We ran DFT-PBE on the (110) surface of PtInGa (F-43m) (6.6 Å film) and found that its average distance from each atom to its closest neighbor is 2.656 angstrom, its distance between the top and bottom atomic planes of the slab is 4.924 angstrom and its shortest interatomic distance d_min is 2.557 angstrom.

When a (110)-oriented surface of Mo6C5 (C2/m, #12) (13.2 Å thin film) is calculated with DFT-PBEsol, the average distance from each atom to its closest neighbor is 2.041 angstrom, the distance between the top and bottom atomic planes of the slab is 11.73 angstrom and the shortest interatomic distance d_min is 1.939 angstrom.

When a (0001)-oriented surface of Ru3Ga (P6_3/mmc, #194) (10.8 Å thin film) is calculated with DFT-PBEsol, the average distance from each atom to its closest neighbor is 2.602 angstrom, the distance between the top and bottom atomic planes of the slab is 9.032 angstrom and the shortest interatomic distance d_min is 2.573 angstrom.

We ran DFT-PBE on a (010)-oriented surface of CoFe (P2_1/m, #11) (8.0 Å thin film) and found that its average distance from each atom to its closest neighbor is 2.398 angstrom, its distance between the top and bottom atomic planes of the slab is 6.020 angstrom and its shortest interatomic distance d_min is 2.373 angstrom.

We ran DFT-r2SCAN on a (100)-oriented surface of ordered In0.4Ga0.6Sb (Imm2, #44) (4.4 Å thin film) and found that its average distance from each atom to its closest neighbor is 2.654 angstrom, its distance between the top and bottom atomic planes of the slab is 2.914 angstrom and its shortest interatomic distance d_min is 2.608 angstrom.

We ran DFT-PBE on a (001)-oriented surface of ordered ZrGe0.5Si1.5 (C2/m, #12) (7.4 Å thin film) and found that its average distance from each atom to its closest neighbor is 2.560 angstrom, its distance between the top and bottom atomic planes of the slab is 5.725 angstrom and its shortest interatomic distance d_min is 2.387 angstrom.

When a (100)-oriented surface of PdSeS (Pca2_1, #29) (5.8 Å thin film) is calculated with DFT-PBEsol, the average distance from each atom to its closest neighbor is 2.271 angstrom, the distance between the top and bottom atomic planes of the slab is 4.508 angstrom and the shortest interatomic distance d_min is 2.269 angstrom.

We ran r²SCAN+D3(BJ) on a two-dimensional structure of ZnGeCl6 (C2, #5) (2 layers thick) and found that its average distance from each atom to its closest neighbor is 2.323 angstrom, its height difference Δz between the highest and lowest atoms is 8.581 angstrom and its average layer-to-layer distance is 5.885 angstrom.

When a (111)-oriented surface of Cu3Au-type VPt3 (11.3 Å thin film) is calculated with DFT-PBE, the average distance from each atom to its closest neighbor is 2.672 angstrom, the distance between the top and bottom atomic planes of the slab is 9.050 angstrom and the shortest interatomic distance d_min is 2.599 angstrom.

We ran DFT-PBE on a (110)-oriented surface of AuCuCd2Pb2 (F222, #22) (4.8 Å thin film) and found that its average distance from each atom to its closest neighbor is 2.718 angstrom, its distance between the top and bottom atomic planes of the slab is 3.986 angstrom and its shortest interatomic distance d_min is 2.640 angstrom.

When a (001)-oriented surface of rock-salt LaTe (16.2 Å thin film) is calculated with DFT-PBE, the average distance from each atom to its closest neighbor is 3.186 angstrom, the distance between the top and bottom atomic planes of the slab is 13.46 angstrom and the shortest interatomic distance d_min is 3.101 angstrom.

We ran DFT-PBEsol on a (11-20)-oriented surface of HfZrCN (R3m, #160) (6.5 Å thin film) and found that its average distance from each atom to its closest neighbor is 2.134 angstrom, its distance between the top and bottom atomic planes of the slab is 4.810 angstrom and its shortest interatomic distance d_min is 2.094 angstrom.

When a two-dimensional structure of Sc2Ge2S5 (P-3m1, #164) (2 layers thick) is calculated with rev-vdW-DF2, the average distance from each atom to its closest neighbor is 2.596 angstrom, the height difference Δz between the highest and lowest atoms is 27.30 angstrom and the average layer-to-layer distance is 15.16 angstrom.

When a thin film exposing the (001) face of Cu2Sb (ca. 12 Å thick, outermost antimony exchanged for lead) is calculated with DFT-PBE, the average distance from each atom to its closest neighbor is 2.618 angstrom, the height difference Δz between the highest and lowest atoms is 10.57 angstrom and the nearest-neighbour separation between a substitutional atom and the host film is 2.945 angstrom.

We ran rev-vdW-DF2 on a sheet of SnGeSe2 (P21/m) (4 layers) and found that its average distance from each atom to its closest neighbor is 2.642 angstrom, its height difference Δz between the highest and lowest atoms is 19.82 angstrom and its average layer-to-layer distance is 5.719 angstrom.

We ran DFT-PBEsol on the (001) surface of Cu2Sb-type MnAlGe (P4/nmm) (5.8 Å film) and found that its average distance from each atom to its closest neighbor is 2.599 angstrom, its distance between the top and bottom atomic planes of the slab is 3.654 angstrom and its shortest interatomic distance d_min is 2.571 angstrom.